1. InP, complex of a P vacancy and a H interstitial (V_P–H_i), charge +1, spin 1/2, about Cs symmetry, nucleus: P with 4 In at 2.56 Å, 6.54 Å from the atom with the most spin: PBEsol on HSE06 geometries (remark: this charge is never the stable one) Voronoi atomic spin population ρ 0.015 electrons
2. α-Al2O3 (space group R-3c), Cl on O's site next to F on O's site, in its lowest form at each charge: r2SCAN (remark: the pair may not be bound; not checked against measurements) P_min (q = +2, EF at VBM), lowest principal value of the elastic dipole tensor Pij (P > 0 for expansion) 13.0 eV, elastic dipole tensor, middle principal component, q = +2, EF at VBM, positive if the defect expands the lattice 18.8 eV, largest principal elastic dipole component, q = +2, Fermi level referenced to and set at the VBM (positive sign for lattice dilation) 41.9 eV
3. bare Cu(110), surface Cu atom (bonded to H and 7 Cu; level with the adsorbate-free surface's top heavy atom; one of 2 alike) beside the adsorbed product of the step H2O → OH* + H* (H2O dissociates at a bond to H), coverage 0.93 per nm²: r2SCAN ΔSCF on r2SCAN+rVV10 geometries (remark: the product may have lower forms) Cu 2p3/2 BE (vs. EF, one-point calibration to experiment) 932.58 eV, ΔEB(Cu 2p3/2) relative to the substrate line -0.23 eV, initial-state contribution to the substrate-referenced copper 2p3/2 binding-energy shift -0.33 eV, final-state (screening) contribution to the Cu 2p3/2 binding energy shift from the substrate line 0.10 eV
4. Ir (space group Fm-3m), manganese as a solute on the (111) face, (332) vicinal, no reconstruction, step B (close-packed, triangular microfacet), 12.5 Å terraces, 1 Mn/8.1 Å of step, vs. first-layer Mn_Ir at mid-terrace: r2SCAN+rVV10 on rescaled PBEsol geometries (remark: not checked against measurements; a single point with large forces left, so relaxing it would change the energy) E_site (solute replacing Ir at the step edge) -0.45 eV, site energy of the solute embedded in the lower terrace in place of a top-layer iridium atom at the step foot 0.30 eV, site energy E_site as an adatom attached to the step edge (bulk reference for the extra host Ir atom) -0.14 eV, energy of the terrace adatom site, with the extra Ir atom at its bulk chemical potential 0.55 eV
5. bare Al(111), band of the antisymmetric Al-N stretch of N bonded to two Al and two C (mixed with the skeletal bend at N bonded to two Al and two C; one mode per cell) at the reacting site after the step SiMe3* → SiMe2* + Me* (earlier: SiMe3(NMe2) dissociates at its bond to NMe2), 1.1 nm² cell: PBEsol (remark: not checked against measurements; the product may have lower forms) IR intensity per cell with the field normal to the surface 0.4 km/mol
6. amorphous Al2O3 with an amorphous HfO2 overlayer, O atom (bonded to 3 Hf at 2.03 to 2.12 Å; 2.8 Å from the defect's centre; 5.8 Å into the amorphous HfO2 from the other interface) at interstitial H (charge -1; 4.2 Å into the amorphous HfO2 from the interface) in a stack: HSE06 (remark: one small model of the interface; includes a wider rearrangement of the stack) IAO atomic charge of oxygen in the electronic ground state -0.77 e
7. a-InGaZnO (In:Ga:Zn = 3:1:1), 17 O atoms (those within 4 Å of the defect) at an O vacancy with one H 2.7 Å away (charge -1; as H on metal; the missing O was bonded to 2 In and 1 Ga; the metals nearest to the vacant site are In at 1.5 Å, Ga at 1.7 Å, In at 2.9 Å, Zn at 3.2 Å and In at 3.3 Å): r2SCAN (remark: not checked against measurements; a learned potential made the glass; metals trap two of the electrons, and in HSE06 such forms are almost never as stable as charge +1; includes a lasting rearrangement of the glass; without the cell's charged background, about 0.2 eV higher per unit of positive charge) initial-state contribution to the mean oxygen 1s binding-energy shift from the same atoms in the absence of the defect -0.08 eV
8. ZrO2(001) (monoclinic phase, bare surface), etch step PF3(g) → F (on 2 Zr) + PF2 (on 1 O and 1 Zr), with the surface's Zr-O parted (PF3 breaking its P-F bond), 1.07 nm² surface cell: rev-vdW-DF2//r2SCAN+rVV10 (remark: not checked against measurements; the surface is metastable, as it has a lower form) energy of adsorption before the reaction step (negative if bound) -0.63 eV, reaction energy referenced to the separated reactants -2.75 eV
9. GaAs, Ti interstitial (Ti_i), spin-polarized, total moment 2 μB at charge state +2 and 3 μB at charge state +1: r2SCAN configuration-coordinate difference ΔQ between the q = +2 and q = +1 equilibrium geometries 1.69 amu^½ Å, largest single-atom relaxation between charge states +2 and +1 0.10 angstrom
10. GaN(10-10) surface with one NH2 on every surface Ga atom and one H on every surface N atom, etch step *Ga + *NH + HCl(g) + H2O(g) → *Ga-Cl + *NH-H + H2O(g) (HCl splitting its H-Cl bond over Ga and NH, with H2O as the proton's relay), 0.99 nm² surface cell: r2SCAN+rVV10 highest occupied level of the slab relative to the vacuum level before reaction -5.09 eV, E_LUMO (slab, before reaction, vs. vacuum) -2.53 eV, E_HOMO − E_vac of the slab (after the step, any gaseous product desorbed) -5.64 eV, E_LUMO of the reacted slab (E_vac = 0, any gas product removed) -3.07 eV
11. reaction Ti(N(CH3)2)2Cl2* → Ti(CH3NCH2)(N(CH3)2)Cl2* + H* on Al-terminated Al3Ti(110) precovered with 5.0 C2H5 per nm², surface cell area 1.4 nm²: optB88-vdW//rev-vdW-DF2 (remark: the same calculation in rev-vdW-DF2 missed its lab check on clean surfaces' barriers; the barrier may be too high, as the path starts above the reactants' lowest state; the program warned about an electronic state; the layer rearranges into a higher form than its reference, and a lower one may exist; it binds differently on the clean surface) change in apparent activation energy relative to the clean surface, both measured from the gas phase 2.01 eV
12. clean (-111)-oriented monoclinic HfO2 surface, C atom (bonded to 3 H and N, and to Hf of the surface) of intact adsorbed ZrCp(NMe2)3, θ = 0.76 nm⁻²: HSE06 ΔSCF on r2SCAN+rVV10 geometries (remark: its lab check passed, but had no case like this) C 1s core ionization energy (relative to the vacuum level of the surface with no adsorbate, calibrated using one experimental peak) 291.01 eV
13. GaP (space group F-43m), Ni replacing Ga at a full screw dislocation, Burgers vector 1/2⟨110⟩, line along ⟨110⟩, core structure: glide set, reconstructed with a double period, one defect per 15.4 Å of line: r2SCAN nearest-neighbor distance of Ni in bulk, q = -1 2.27 angstrom, Löwdin charge of Ni in the bulk, charge state -1 0.83 e, local magnetic moment of Ni in the bulk host, charge state -1 (Hirshfeld partitioning) 1.23 μ_B
14. hexagonal BN, complex of a Mg dopant on a B site and a N antisite on the B site (Mg_B–N_B), at the measured lattice, charge +2, spin 1/2, about C1 symmetry, nucleus: B with 3 N at 1.43 to 1.44 Å, 1.43 Å from the atom with the most spin: PBEsol on HSE06 geometries a_iso(¹¹B) -12.6 MHz, b(¹¹B) (A∥ = a + 2b) 3.01 MHz, ¹¹B quadrupolar coupling constant CQ 3.48 MHz, Voronoi atomic spin population ρ 0.003 electrons
15. NbC (space group Fm-3m), F interstitial (F_i), minimum-energy configuration, F_C plus kicked-out C, F coordination 6 Nb + 4 C, off-lattice host C: r2SCAN smallest ħω of the three localized F modes in a rigid host lattice 29 meV, second-lowest of the three local vibrational mode energies of F (host atoms fixed) 31 meV, highest vibrational mode energy ħω of F (host atoms fixed) 39 meV
16. precursor complex in the gas-phase ligand metathesis of HfH3I with BH3 giving HfH4 and BH2I, S = 0: PBE0-D3(BJ)//ωB97X-D3(BJ) (remark: not checked against measurements) 298 K enthalpy referenced to the isolated reactants -260.0 kJ mol⁻¹
17. AlH3(N(CH3)3)* on Al/Rh-terminated RhAl(110) precovered with 3.0 CH2CHCH2 nm⁻², surface cell area 1.01 nm²: rev-vdW-DF2 Bader net charge Q_ads 0.48 e, change in work function due to adsorption -1.43 eV, highest harmonic vibrational frequency of the adsorbate 3068 cm⁻¹
18. Co at the coincidence interface of Cu(111) with two sheets of 2H-MoS2, solute on an Cu site, 3.1 Å from the interface, 1.04 nm²/solute, 19:12 matched surface cells, rotated 6.6°, MoS2 strained by -0.2%/-0.2%: r2SCAN+rVV10 (remark: not checked against measurements; an idealized interface, with no sites tried inside the MoS2) segregation energy relative to a substitutional site in bulk Cu (negative = favorable segregation) -0.03 eV
19. Ag/Au(111) (single adatom, 1.5% biaxial compression): r2SCAN+rVV10 nearest-neighbor Au distance at the lowest-energy site 2.71 angstrom, perpendicular height over the clean surface's highest atom, in the most favorable site 2.11 angstrom, Bader charge at the most stable site 0.27 e, Hirshfeld spin moment (absolute value) of the adsorbed atom at its global-minimum adsorption site 0.00 μ_B, energy in the hcp hollow less that in the fcc hollow 0.006 eV
20. α-cristobalite SiO2(101) slab bearing 4.9 single silanols (≡Si-OH) per square nanometer of surface, band of the O-H stretch of weakly hydrogen-bonded OH bonded to Si (the lower in wavenumber of 2 such; one mode per cell) at the reacting site before the step O-SiMe3* + HfCl4 → O-HfCl3* + SiMe3Cl (earlier: SiMe3(NMe2) binds at O-H and loses NMe2 as HNMe2), cell area 1.6 nm²: PBEsol (remark: not checked against measurements; rough, from few k-points) IIR per cell (in-plane, x + y) 560 km/mol
21. one additional Cl atom incorporated in an amorphous W4N matrix, in one cell, at the highest saddle of the easiest endless path, with nearby atoms W 2.33, W 2.39, W 2.47, W 2.52, N 2.60, W 2.71, W 2.97 Å away, without zero-point energy: PBEsol on rescaled r2SCAN geometries (remark: not checked against measurements; an unconverged hop may be higher; for H in metallic glasses such barriers are mostly above the measured ones; a learned potential made the glass) activation energy for permeation per atom relative to Cl2 gas 3.86 eV
22. 180° domain wall parallel to (10-10) in AgI (wurtzite, P6_3mc), zigzag inversion domain wall, IDB* model: PBEsol (remark: not checked against measurements; the functionals may have ended in unlike forms of the wall) domain wall energy 3.3 mJ/m²
23. gas-phase insertion MoHCp(CO)3 + SiF2 → Mo(SiHF2)Cp(CO)3: transition-state theory with Eckart tunneling on r2SCAN-D4//ωB97X-D3(BJ) (remark: the same calculation in ωB97M-V missed its lab check on rates; part of the path wasn't followed, so the barrier may be higher; may be far slower at low pressure) log10 rate constant (cm3 molecule-1 s-1, 100 °C, high-P limit) -24.9, log10 rate constant (cm3 molecule-1 s-1, 200 °C, high-P limit) -22.8, log10 rate constant (cm3 molecule-1 s-1, 300 °C, high-P limit) -21.3, log10 rate constant (cm3 molecule-1 s-1, 400 °C, high-P limit) -20.3
24. Cr atom dissolved interstitially in amorphous Si3N4, averaged over the lowest-energy site in each cell: HSE06 on r2SCAN geometries (remark: not checked against measurements; a learned potential made the glass; the guest binds to a flaw of the glass in some cells) ε(3+/2+) − Ev 0.73 eV, ε(2+/0) − Ev 2.06 eV
25. TiN (space group Fm-3m), Ca dopant on a Ti site (Ca_Ti), Δμi ≤ 0 and vacancy E_f ≥ 0 as the only bounds on the rich limits, no limits from other compounds: PBEsol on r2SCAN geometries (remark: not checked against measurements) defect formation energy of dissolved Ca, Ti-rich chemical potentials, bulk Ca reference 1.31 eV, defect formation energy of dissolved Ca, N-rich chemical potentials, bulk Ca reference -1.22 eV
26. adsorbate-free Co(0001), Cl atom (bonded to Ta, and to Co of the surface; one of 2 alike) of intact adsorbed TaCl5, θ = 1.19 nm⁻²: r2SCAN+rVV10 bond distance R(Cl–Ta) 2.40 angstrom, chlorine–cobalt bond distance to the surface 2.37 angstrom, height h above the top non-H atom of the adsorbate-free slab 2.4 angstrom
27. the reaction ZrHI3* + H* → ZrI3* + H2* on Al-terminated D023-ZrAl3(110): optB88-vdW//rev-vdW-DF2 (remark: this method puts whole depositions too far uphill) ΔE of reaction with adsorbates at infinite separation 0.95 eV
28. β-Si3N4(0001) with 6.0 NH2 and 6.0 NH per nm², band of the wag of CH2 bonded to two C (mixed with the bend of CH bonded to two C and Ru; the higher in wavenumber of 2 such; one mode per cell) at the reacting site after the step Ru(chd)(CO)3 → Ru(chd)(CO)2* + CO (chd = 1,3-cyclohexadiene), 1.5 nm² cell: PBEsol (remark: such values missed their lab check in r2SCAN+rVV10; the product may have lower forms) band position (harmonic approximation) 1271 cm⁻¹
29. the reaction CH2CH* → CH2C* + H* on Hf/N-terminated HfN(100): harmonic transition-state theory on optB88-vdW//rev-vdW-DF2 (remark: the same calculation in rev-vdW-DF2 missed its lab check on barriers) log10(kf/s⁻¹) at 200 °C -0.2, log10(kf/s⁻¹) at 300 °C 2.0, log10(kf/s⁻¹) at 400 °C 3.5, common logarithm of the rate constant of the back reaction in s⁻¹ per site, at 300 °C and unit coverages 5.6
30. Sn replacing Si at a (011) twin boundary in NiSi (MnP-type), with 3.01 solute atoms per square nanometre: r2SCAN + Landauer transport (remark: this method missed its lab check on pure metals' clean boundaries; may not be converged) solute-induced increase in specific grain boundary resistance 0.22 fΩ m², RA 2.06 fΩ m², electron reflection coefficient R (mean) 53.7 %, ballistic Landauer conductance per unit area 0.2605 ×10¹⁵ S/m²
31. H2 on the Si-terminated PtSi(011) surface (axes b < a < c) with a precoverage of 5.1 H per nm², surface cell area 1.58 nm²: rev-vdW-DF2 intra-adsorbate H–H bond length 0.75 angstrom
32. a Si dangling bond (backed by two Si and one O) near the interface of HfO2 on Si(001), 0.4 Å into the Si from interface 1, the upper (001) face of Si against HfO2, total charge 0, reaction: Si-H + H′2 → Si-H′ + HH′: HSE06 (remark: one path at one site in one model; the products have a lower arrangement; this method missed its lab check) relative energy of the final state (zero = neutral passivated site alone + H2 gas) 0.40 eV